Computed values

In2Ga4AlSb7 (Imm2), Te incorporated on the Sb sublattice (Te_{Sb}) (next to 1 Ga and 3 In), 1 in 14
functional: DFT-LDA
remark: doubtful: it includes the strain energy of another functional's geometry
substitution energy: 0.1 eV

Ba5Ag3 (P6_3/mcm), La incorporated on the Ba sublattice (La_{Ba}) (14-fold site), 1 in 20
functional: r2SCAN meta-GGA
density of states within about 0.4 eV of the Fermi level: 1.009 states/eV per atom

Ti2VS3 (P6_322)
functional: r2SCAN meta-GGA
density: 4.688 g/cm³
mean distance to the nearest neighbour: 2.442 Å
lattice constant a: 5.625 Å
lattice constant c: 6.278 Å
mean distance from Ti to its 6 nearest neighbours: 2.449 Å
mean distance from V to its 6 nearest neighbours: 2.439 Å

Ti2MoC2Si (P63mc)
functional: DFT (PBEsol)
density of states within about 0.4 eV of the Fermi level: 0.371 states/eV per atom

ordered HfTa0.25Nb0.75N2 (Pm), neutral Ta-on-Nb antisite defect (Ta_{Nb}) (site 1 of 3), 32-atom cell, from the pure elements
functional: MACE-MPA-0 (machine-learned potential)
defect formation energy: 0.1 eV

TiCo2Al3 (P4/mmm)
functional: r2SCAN meta-GGA
density of states within about 0.4 eV of the Fermi level: 0.543 states/eV per atom

HgGa2Po4 (I-42m), (101) surface, 11.0 Å film
functional: HISS+SOC
computed band gap: 0.7 eV

Hf2CoN2 (Fmmm)
functional: r2SCAN meta-GGA
density of states within about 0.4 eV of the Fermi level: 0.168 states/eV per atom
spin polarisation near the Fermi level: 73.37 %
largest spin moment on one atom: 1.054 μB

Ba3Mg2 (P4/mmm), (101) surface, 8.4 Å film
functional: HSE06 hybrid DFT
remark: doubtful
density of states within about 0.2 eV of the Fermi level: 1.004 states/eV per atom

TiAl3N4 (I4/mmm), neutral N monovacancy (V_{N}) (next to 5 Al and 1 Ti), 40-atom cell
functional: DFT (PBEsol)
density of states within about 0.4 eV of the Fermi level: 0.268 states/eV per atom

eulytine (Bi4Si3O12), Cu incorporated on the Bi sublattice (Cu_{Bi}), 1 in 8
functional: r2SCAN meta-GGA
lattice constant a: 10.26 Å
mean distance from the doped site to its 3 nearest neighbours: 1.861 Å
change in volume per atom: -1.584 %

Ca2CdSbBi (Cmc2_1), (100) surface, 9.3 Å film
functional: DFT-LDA
electron affinity: 3.8 eV

Sc3Ru2Pt (P-3m1), neutral Ru-on-Sc antisite (next to 4 Pt and 4 Ru), 36-atom cell, from the pure elements
functional: DFT (PBEsol)
defect formation energy: 2.9 eV

CaPd4Al6 (P-6m2)
functional: HSE06 hybrid DFT
density of states within about 0.4 eV of the Fermi level: 0.286 states/eV per atom

SrAuSi (P-6m2), Li incorporated on the Au sublattice (Li_{Au}), 1 in 8
functional: rev-vdW-DF2
density of states within about 0.4 eV of the Fermi level: 0.544 states/eV per atom

Cu2SnTe3 (Cm), Zn incorporated on the Cu sublattice (Zn_{Cu}), 1 in 10
functional: PET-OMAD-S (machine-learned potential)
substitution energy: -0.4 eV

YIr6Ge3Si (P-6m2)
functional: r2SCAN meta-GGA
lattice constant a: 7.116 Å
lattice constant c: 3.853 Å

Y3Ni2AuIn3 (P31m)
functional: WC
density of states within about 0.4 eV of the Fermi level: 0.637 states/eV per atom

Mg6SSe5 (P31m)
functional: PBEsol+D3(BJ)
volume: 25 Å³/atom

ZrNbB2 (C2), Ga substituting for B (9-fold site), 1 in 14
functional: r2SCAN meta-GGA
density of states within about 0.4 eV of the Fermi level: 0.375 states/eV per atom

Ga4Al2PAs5 (P1)
functional: r2SCAN meta-GGA
lattice constant a: 3.989 Å
lattice constant b: 6.899 Å
lattice constant c: 10.54 Å

Hf2PtGe2 (C2/m), Fe substituting for Pt, 25% Fe
functional: HSEsol
density of states within about 0.4 eV of the Fermi level: 0.318 states/eV per atom

double perovskite MgLa2GeO6, Bi incorporated on the Ge sublattice (Bi_{Ge}), 1 in 7
functional: HISS
computed widest gap near the Fermi level: 3.164 eV
computed gap between filled and empty levels: 1.782 eV
net spin moment of the cell: 1 μB
largest spin moment on one atom: 0.216 μB

damiaoite (PtIn2), (311) surface, 3.8 Å film
functional: HSE12
computed band gap: 0.0 eV